Within r2SCAN ΔSCF on r2SCAN+rVV10 geometries, a surface Ti atom (bonded to 5 O, and to O of the adsorbate; 1.5 Å below the adsorbate-free surface's top heavy atom) beside the adsorbed product of the step O-Ti(OMe)3* + H2O → O-Ti(OH)(OMe)2* + MeOH (earlier: Ti(OMe)4 monomer binds at O-H and loses OMe as MeOH) on hydroxylated anatase TiO2(001), with 4.7 terminal OH per nm² (coverage 0.78 per nm²) (remark: its lab check passed, but had no case like this; the real surface's full reconstruction is left out; the product may have lower forms; less sure for a transition metal in a compound) is found to have a core-level Ti 2p3/2 binding-energy shift (relative to the substrate's own line) of -0.08 eV, an initial-state part of the Ti 2p3/2 shift (relative to the substrate's own line) of -0.10 eV and a final-state (screening) part of the Ti 2p3/2 shift (relative to the substrate's own line) of 0.02 eV. Within PBEsol ΔSCF on r2SCAN+rVV10 geometries, a surface Ti atom (bonded to 5 N and H; 0.1 Å below the adsorbate-free surface's top heavy atom) beside the adsorbed product of the step SiH2(NEt2)2 → SiH2(NEt2)* + NEt2* on bare (100) face of TiN (coverage 0.86 per nm²) (remark: its lab check passed, but had no case like this; the program warned about the relaxation's electronic state; the product may have lower forms) is found to have a core-level Ti 2p3/2 binding-energy shift (relative to the substrate's own line) of -0.12 eV. A surface Ti atom (bonded to 7 Si, and to O of the adsorbate; level with the adsorbate-free surface's top heavy atom) beside intact adsorbed HCHO on pristine (001) facet of C54-type TiSi₂ (coverage 0.64 per nm²) was studied in PBEsol ΔSCF on r2SCAN+rVV10 geometries (remark: its lab check passed, but had no case like this; the thin slab distorts; the surface is metastable, as it has a lower form), where its core-level Ti 2p3/2 binding-energy shift (relative to the substrate's own line) equals 0.54 eV.